Computed values

At the HSE06 level, orthorhombic intermetallic Mn2Co3Al (space group Cmmm) shows a density of states N(E) averaged over approximately E_F ± 0.2 eV of 0.461 states/eV per atom, a spin polarization near E_F of -38.56 % and a largest on-site spin moment of 3.529 μ_B.
According to PBEsol, hexagonal intermetallic MnCuGa (space group P-62m) has a density of states N(E) averaged over approximately E_F ± 0.2 eV of 0.555 states/eV per atom, a spin polarization near E_F of -37.80 %, a Voigt–Reuss–Hill shear modulus of 70.03 GPa, a Young's modulus (Voigt–Reuss–Hill average) of 179.0 GPa, a single-crystal elastic constant C11 of 238.3 GPa and a single-crystal elastic constant C12 of 93.54 GPa.
According to HSE06, L12 Ni3Ge has a density of states N(E) averaged over approximately E_F ± 0.2 eV of 0.363 states/eV per atom and a mean Fermi velocity ⟨v_F⟩ of 1.879 10⁵ m/s.
According to r²SCAN, a (0001) film of Mg3YCu3 (about 9 Å thick (on the ordered crystal's own axes), with Cd for the outermost Mg) has a density of states N(E) averaged over approximately E_F ± 0.2 eV of 0.519 states/eV per atom.
At the HISS level, the hexagonal intermetallic Pd2Sn3 (0001) surface (space group P63/mmc) (13.0 Å slab) (remark: doubtful) shows a density of states N(E) averaged over approximately E_F ± 0.2 eV of 0.356 states/eV per atom.
According to r²SCAN, the orthorhombic intermetallic ZrAgAl (100) surface (space group Cmcm) (9.3 Å slab) has a density of states N(E) averaged over approximately E_F ± 0.2 eV of 0.507 states/eV per atom.
According to r²SCAN, the rhombohedral intermetallic Au2In2SnBi (11-20) surface (space group R3m) (6.9 Å slab) (remark: doubtful) has a density of states N(E) averaged over approximately E_F ± 0.2 eV of 0.478 states/eV per atom.
According to r²SCAN, the (11-20) facet of hexagonal lanthanum zinc silicide (LaZnSi) (space group P-6m2) (16.7 Å slab) has a density of states N(E) averaged over approximately E_F ± 0.2 eV of 0.755 states/eV per atom.
At the HISS level, the (101) surface of Sc5Ru4Rh (space group P4/mmm) (9.3 Å film) shows a density of states N(E) averaged over approximately E_F ± 0.2 eV of 0.524 states/eV per atom.
At the PBEsol level, the (100) facet of tetragonal nickel silicide (Ni3Si) (space group I4/mmm) (7.0 Å slab) shows a density of states N(E) averaged over approximately E_F ± 0.2 eV of 1.073 states/eV per atom.
According to r2SCAN+rVV10, the (010) surface of V2CuGa (space group P21/m) (7.8 Å film) has a density of states N(E) averaged over approximately E_F ± 0.2 eV of 0.684 states/eV per atom.
According to HSE06, tetragonal cerium iron phosphide (CeFe2P2) (space group I4/mmm) has a density of states N(E) averaged over approximately E_F ± 0.2 eV of 0.342 states/eV per atom.
According to PBEsol, a (110)-oriented film of intermetallic Y2ZnIn (roughly 8 Å in thickness, outermost In sites occupied by Cd) (remark: doubtful) has a density of states N(E) averaged over approximately E_F ± 0.2 eV of 0.982 states/eV per atom.
According to r²SCAN, the (001) facet of tetragonal yttrium indium selenide (Y5InSe4) (space group I4/m) (8.7 Å slab) has a density of states N(E) averaged over approximately E_F ± 0.2 eV of 0.357 states/eV per atom.
According to HSE06, the tetragonal intermetallic Nb4Mo (110) surface (space group I4/m) (20.6 Å slab) has a density of states N(E) averaged over approximately E_F ± 0.2 eV of 0.880 states/eV per atom.
According to HSE06, the (001) surface of Au4Cu4Ge (space group I4/mmm) (7.5 Å film) (remark: doubtful) has a density of states N(E) averaged over approximately E_F ± 0.2 eV of 0.214 states/eV per atom.
According to HSE06, the (100) surface of Ta2Rh3 (space group Fdd2) (9.4 Å film) has a density of states N(E) averaged over approximately E_F ± 0.2 eV of 0.595 states/eV per atom.
At the r²SCAN level, the (110) surface of Sc4Ni5Zn (space group P4/mmm) (4.4 Å film) (remark: doubtful) shows a density of states N(E) averaged over approximately E_F ± 0.2 eV of 0.707 states/eV per atom.
At the PBEsol level, the tetragonal intermetallic Rh3CoGa4 (110) surface (space group P4/mmm) (10.5 Å slab) shows a density of states N(E) averaged over approximately E_F ± 0.2 eV of 0.422 states/eV per atom, a largest on-site spin moment of 0.000 μ_B and a spin polarization near E_F of -9.30 %.
At the HISS level, the tetragonal intermetallic Ir8Cu (100) surface (space group I4/mmm) (4.0 Å slab) shows a density of states N(E) averaged over approximately E_F ± 0.2 eV of 0.701 states/eV per atom.
At the r²SCAN level, a (100)-oriented film of intermetallic Mg2Zn2Al (ca. 13 Å thick, in the ordered crystal's own setting) shows a density of states N(E) averaged over approximately E_F ± 0.2 eV of 0.406 states/eV per atom.
According to PBEsol, the (100) facet of monoclinic platinum palladium phosphide (PtPd3P) (space group C2/m) (10.9 Å slab) has a density of states N(E) averaged over approximately E_F ± 0.2 eV of 0.543 states/eV per atom.
At the HSE06 level, the (100) surface of Zr2Co2Au (space group P4/mbm) (10.4 Å film) shows a density of states N(E) averaged over approximately E_F ± 0.2 eV of 0.802 states/eV per atom.
At the r2SCAN+SOC level, the tetragonal intermetallic Ti3RhPt2 (110) surface (space group P4/mmm) (8.0 Å slab) shows a density of states N(E) averaged over approximately E_F ± 0.2 eV of 1.116 states/eV per atom.
At the HSE06 level, the (001) facet of tetragonal scandium titanium tin nitride (Sc2Ti2Sn2N) (space group I4/mmm) (7.4 Å slab) shows a density of states N(E) averaged over approximately E_F ± 0.2 eV of 0.381 states/eV per atom.
According to r²SCAN, tetragonal intermetallic Mg3HfAu4 (space group P4/mmm) has a density of states N(E) averaged over approximately E_F ± 0.2 eV of 0.438 states/eV per atom.
At the WC level, the (110) surface of AgCu2Zn3 (space group P4/mmm) (6.0 Å film) (remark: doubtful) shows a density of states N(E) averaged over approximately E_F ± 0.2 eV of 0.323 states/eV per atom.
According to vdW-DF2, the orthorhombic intermetallic Ta5Ru (010) surface (space group Cmmm) (13.7 Å slab) has a density of states N(E) averaged over approximately E_F ± 0.2 eV of 0.904 states/eV per atom.
At the HISS level, the (100) facet of tetragonal lutetium cobalt germanide (LuCo2Ge2) (space group I4/mmm) (5.8 Å slab) shows a density of states N(E) averaged over approximately E_F ± 0.2 eV of 0.415 states/eV per atom.
At the HSE06 level, the trigonal intermetallic PtCu2Al2 (11-20) surface (space group P3m1) (8.1 Å slab) shows a density of states N(E) averaged over approximately E_F ± 0.2 eV of 0.348 states/eV per atom.
At the PBEsol level, the orthorhombic intermetallic BaPtBi3 (010) surface (space group Pmn21) (6.5 Å slab) shows a density of states N(E) averaged over approximately E_F ± 0.2 eV of 0.722 states/eV per atom.
According to PBEsol, the (11-20) facet of rhombohedral titanium vanadium carbide (TiV2C2) (space group R-3m) (5.9 Å slab) has a density of states N(E) averaged over approximately E_F ± 0.2 eV of 0.609 states/eV per atom.